Computed values

| Formula | System | Method | Remark | Φ_Bn(P↑) − Φ_Bn(P↓), averaged over both interfaces [eV] |
|---|---|---|---|---|
| ferroelectric Pca2_1 Hf0.5Zr0.5O2(001) film sandwiched between W(110) electrodes under short-circuit conditions | monodomain film of 8 cation planes, chemically ordered, abrupt contacts, mismatch taken up by straining the bcc W, cubic fluorite as the zero of P, top interface decorated with 1/2 extra O per cation in the topmost plane | TASK on r²SCAN+rVV10 geometries | not checked against measurements | -0.38 |
| ferroelectric Pca2_1 Hf0.5Zr0.5O2(001) film sandwiched between Mo(110) electrodes under short-circuit conditions | 8 cation planes thick, ordered alloy, bcc Mo strained to fit the film, abrupt single-domain model, polarization counted from cubic fluorite, with Nb in place of all the outermost cations and 1/2 O added for each outermost cation at its top interface | TASK on r²SCAN+rVV10 geometries | not checked against measurements | -0.11 |